PbSi3Ge4 (P3m1, #156) | DFT (LDA) | average DOS within approximately ±0.2 eV of the Fermi level: 0.152 states/eV per atom
Ag2NiSn (Fm-3m, #225), 3 GPa | DFT (PBEsol) | average DOS within approximately ±0.2 eV of the Fermi level: 0.478 states/eV per atom | Fermi-surface average of vF: 6.814 10⁵ m/s
CuSnO2, sheet | DFT (PBEsol) (remark: doubtful) | average DOS within approximately ±0.2 eV of the Fermi level: 0.238 states/eV per atom
CoCu2Sn (P-6m2, #187) | DFT (PBEsol) (remark: not the ground state) | average DOS within approximately ±0.2 eV of the Fermi level: 1.272 states/eV per atom | Fermi-surface average of vF: 2.179 10⁵ m/s | degree of spin polarisation around EF: -63.11 % | maximum local spin moment: 1.367 μ_B
V2Se3Te (P3m1, #156) | PBE+D3(BJ) | average DOS within approximately ±0.2 eV of the Fermi level: 0.590 states/eV per atom | degree of spin polarisation around EF: -1.54 % | maximum local spin moment: 0.730 μ_B | polarization-averaged intraband plasma energy: 2.936 eV | intraband plasma energy for polarisation parallel to the basal plane: 3.478 eV | orientationally averaged ρλ figure of merit: 21.01 10⁻¹⁶ Ω m²
AgCo2 (P-3m1, #164) | DFT (PBE) | average DOS within approximately ±0.2 eV of the Fermi level: 0.689 states/eV per atom | Fermi-surface average of vF: 4.170 10⁵ m/s | degree of spin polarisation around EF: -54.15 % | Hill-averaged shear modulus GH: 62.89 GPa | Hill Young's modulus EH: 165.0 GPa | c11: 277.2 GPa
TaZr3Si3Ge (Pmm2, #25) | DFT (PBEsol) | average DOS within approximately ±0.2 eV of the Fermi level: 0.494 states/eV per atom
AuIn (R-3m, #166) | DFT (PBEsol) | average DOS within approximately ±0.2 eV of the Fermi level: 0.357 states/eV per atom | Fermi-surface average of vF: 12.63 10⁵ m/s
rock-salt mercuric sulfide (Fm-3m, #225), keeping the CdS lattice | DFT (LDA) | average DOS within approximately ±0.2 eV of the Fermi level: 0.449 states/eV per atom | Fermi-surface average of vF: 6.225 10⁵ m/s
Mn3ZnN (Pm-3m) | DFT (PBEsol) (remark: not the ground state) | average DOS within approximately ±0.2 eV of the Fermi level: 0.807 states/eV per atom | degree of spin polarisation around EF: -18.84 % | maximum local spin moment: 1.343 μ_B [expt.: ordered moment 0.617 μB (cubic, for Mn, 4.2 K, Mn I site)]
Cr2VAs2I2 (C2/m, #12) | DFT (PBEsol) | average DOS within approximately ±0.2 eV of the Fermi level: 0.402 states/eV per atom | degree of spin polarisation around EF: 45.45 % | maximum local spin moment: 2.925 μ_B
Co4Ni3Cu (Pmmm), +3% uniaxial strain along [010], other dimensions held | DFT (LDA) | average DOS within approximately ±0.2 eV of the Fermi level: 1.204 states/eV per atom | degree of spin polarisation around EF: -72.18 % | maximum local spin moment: 1.668 μ_B | elastic strain energy: 9.241 meV/atom | tension-positive uniaxial stress: 9.680 GPa
Li2Ag (P6/mmm, #191) | DFT (PBE) | average DOS within approximately ±0.2 eV of the Fermi level: 0.343 states/eV per atom | Fermi-surface average of vF: 7.946 10⁵ m/s | Hill-averaged shear modulus GH: 13.50 GPa | Hill Young's modulus EH: 35.78 GPa | c11: 50.04 GPa | c12: 24.72 GPa
FePtPdNi (Pmmm, #47) | rSCAN | average DOS within approximately ±0.2 eV of the Fermi level: 0.571 states/eV per atom | Fermi-surface average of vF: 3.905 10⁵ m/s | degree of spin polarisation around EF: -55.22 % | maximum local spin moment: 3.601 μ_B
Cu2PF (P-4m2, #115) | LDA+SOC | average DOS within approximately ±0.2 eV of the Fermi level: 0.252 states/eV per atom | Fermi-surface average of vF: 6.629 10⁵ m/s
WTa2 (P-3m1, #164) | DFT (PBE) | average DOS within approximately ±0.2 eV of the Fermi level: 0.998 states/eV per atom | Fermi-surface average of vF: 4.658 10⁵ m/s